AuCu4La in F-43m, No. 216 | r2SCAN meta-GGA | a 7.239 Å
FeNbRh6 in P4/mmm, No. 123, Ni atom occupying a Fe lattice site (Ni_Fe), 1 in every 4 substituted | r2SCAN meta-GGA | a 5.409 Å | unit cell dimension c 3.817 Å | avg. dopant–NN distance (12 neighbors) 2.682 Å | ΔV_atom/V_atom -0.282 %
Ni3Si4Ti2 in P-3m1, No. 164, Hf atom occupying a Ti lattice site (Hf_Ti), 1 in every 8 substituted | r2SCAN meta-GGA | a 3.812 Å | unit cell dimension c 10.14 Å | avg. dopant–NN distance (3 neighbors) 2.469 Å | ΔV_atom/V_atom 1.009 %
Sn3PtS4Se4 in Pm, Sb substituting for Sn (next to 3 S and 3 Se), 1 in 6 | r2SCAN+D3(BJ) | a 6.412 Å | lattice constant b 3.713 Å | unit cell dimension c 12.06 Å | avg. dopant–NN distance (6 neighbors) 2.680 Å | ΔV_atom/V_atom 0.896 %
Ca6PdSb2 in P-62m, No. 189, P atom occupying a Sb lattice site (P_Sb), 1 in every 6 substituted | r2SCAN meta-GGA | a 8.236 Å | unit cell dimension c 4.525 Å | avg. dopant–NN distance (9 neighbors) 3.213 Å | ΔV_atom/V_atom -2.292 %
BaIr2BAs in I4mm, Ge substituting for As, 1 in 5 | r2SCAN meta-GGA | a 3.998 Å | unit cell dimension c 12.14 Å | avg. dopant–NN distance (4 neighbors) 2.465 Å | ΔV_atom/V_atom -0.065 %
CoMgRuSi in F-43m, No. 216 | r2SCAN meta-GGA | a 5.807 Å | volumetric mass density 7.203 g/cm3 | avg. NN distance r_NN 2.515 Å | closest atom–atom distance 2.515 Å
BiInO3 in R3c, No. 161, Ti atom occupying a Bi lattice site (Ti_Bi), 1 in every 8 substituted | r2SCAN meta-GGA | a 5.788 Å | unit cell dimension c 14.52 Å | avg. dopant–NN distance (6 neighbors) 2.135 Å | ΔV_atom/V_atom -3.120 %
CsInBr3 in I4/mmm, Hg substituting for In (site 1 of 2), 1 in 6 | r2SCAN meta-GGA | a 8.064 Å | unit cell dimension c 11.49 Å | avg. dopant–NN distance (6 neighbors) 2.963 Å | ΔV_atom/V_atom -2.392 %
ordered InP0.125As0.875 in R3m, No. 160 | r2SCAN meta-GGA | a 4.301 Å | unit cell dimension c 84.27 Å
Rb3TeF in Pm-3m | HSE06 hybrid DFT | a 5.558 Å | volumetric mass density 3.899 g/cm3 | avg. NN distance r_NN 3.009 Å | average distance between Te and its 12 nearest neighbours 3.930 Å
CaCo4Cu3O12 in Im-3, No. 204, Ti atom occupying a Co lattice site (Ti_Co), 1 in every 8 substituted | r2SCAN meta-GGA | a 7.147 Å | avg. dopant–NN distance (6 neighbors) 1.941 Å | ΔV_atom/V_atom 0.214 %